Formula	Case	Theory	Remark	Result
amorphous Ga-Zn mixed oxide with a molar Ga-to-Zn ratio of 1:2	Ga atom (bonded to 4 O; 3.67 Å from the defect) at an O vacancy holding one H (charge -1; as H on metal; the missing O was bonded to 3 Ga; nearest metals Ga at 1.5 Å, Ga at 1.9 Å, Ga at 2.0 Å, Zn at 2.5 Å and Zn at 3.4 Å)	LAK on r2SCAN geometries	such values missed their lab check; a learned potential made the glass; it may ionize in a larger cell; metals trap two of the electrons, and in HSE06 such forms are almost never as stable as charge +1; the sign means little, as η is near 1	quadrupole interaction constant C_Q of the ⁷¹Ga nucleus -8.1 MHz
beryllium-doped Hf$_{0.5}$Zr$_{0.5}$O$_2$ in the polar Pca2_1 phase, Be on 3.12% of cation sites with compensating V_O on 1.56% of O sites	epitaxially strained to the (001) plane of the polar phase at +2% biaxial strain, in its own lowest-energy orientation, single Zr$_{16}$Hf$_{15}$BeO$_{63}$ SQS	LDA	not checked against measurements	relative energy with respect to the ferroelectric Pca2_1 film -14.6 meV per formula unit
bare W(110)	surface W atom (bonded to 10 W, and to P of the adsorbate; level with the adsorbate-free surface's top heavy atom; one of 3 alike) beside reacted PCl3 (split into P (on W) and 3 × Cl (on W)), coverage 0.88 per nm²	r2SCAN ΔSCF on r2SCAN+rVV10 geometries	its lab check passed, but had no case like this; other products may be lower	BE(W 4f7/2) relative to the Fermi edge with single-line experimental calibration 31.23 eV; W 4f7/2 BE shift from the substrate signal -0.16 eV; initial-state contribution to the W 4f7/2 core-level shift relative to the substrate peak -0.11 eV; screening component of the substrate-referenced tungsten 4f7/2 binding-energy shift -0.05 eV
(11$\bar{2}$6) symmetric tilt grain boundary about the [1$\bar{1}$00] axis in hcp Hf	-	r2SCAN	this method missed its lab check; a lower structure may exist	γ$_{GB}$ 0.883 J/m²; interface excess volume per area 0.19 Å
(0001) surface of GaN, three quarters of its topmost gallium atoms capped by NH$_2$ and the remainder by NH$_3$, after exchanging 8.6 NH$_2$ per square nanometer for chlorine	cell area 1.05 nm²	r2SCAN+rVV10	from a provisional projection; the polar slab has an unscreened field	pre-modification mean ICOHP of the back bonds to N that survive, at surface Ga that becomes bonded to 1 added Cl -5.71 eV; ⟨ICOHP⟩ of intact Ga–N backbonds, after modification, surface Ga with 1 added Cl -5.58 eV
GaAs	complex formed by a vacant As site and Zn incorporated on the Ga sublattice, charge +1, spin 1/2, about Cs symmetry, nucleus: As with 4 Ga at 2.45 to 2.47 Å, 2.45 Å from the atom with the most spin	HSE06	this charge is never the stable one	eQV_zz/h at the ⁷⁵As nucleus 20.7 MHz; EFG asymmetry parameter η 0.58; site spin magnetisation (Voronoi-cell integration) 0.046 electrons; local s-channel spin population (PAW-sphere projection) 0.002 electrons; net p-electron spin within the atom's projector augmented-wave sphere 0.019 electrons; d contribution to the site's PAW-sphere spin magnetisation 0.002 electrons
bare, unpassivated (001) surface of the monoclinic polymorph of HfO$_2$	B atom (in BH2; bonded to 2 H, and to O of the surface) of reacted B2H6 (split into BH2 (on Hf and O) and BH4 (on Hf)), surface concentration Γ = 0.95 nm⁻²	PBEsol ΔSCF on r2SCAN+rVV10 geometries	not checked against measurements; the surface is metastable, as it has a lower form; other products may be lower	chemical shift ΔE$_b$ of the boron 1s binding energy relative to boron bonded to 4 hydrogen atoms and to boron in B$_2$H$_6$ vapour -0.19 eV
amorphous multicomponent oxide with In, Ga and Zn cations in a mole ratio of 2:1:2	Zn atom (neighbours O at 1.98, 2.00 and 2.00 Å; H at 1.65 Å; nearest metal In at 2.94 Å; 1.65 Å from the defect) at interstitial H (charge -1; as H on metal; nearest metals Zn at 1.7 Å, Ga at 2.0 Å, Zn at 2.0 Å, Ga at 3.1 Å and Zn at 3.2 Å)	r2SCAN	not checked against measurements; a learned potential made the glass; usually not the lowest form at this charge; without the cell's charged background, about 0.2 eV higher per unit of positive charge; with the core hole its sign may differ	initial-state zinc 1s core-electron binding energy minus its mean value in the film without defects 0.45 eV; initial-state Zn 1s core-level binding energy shift relative to the same atom in the defect-free structure 0.62 eV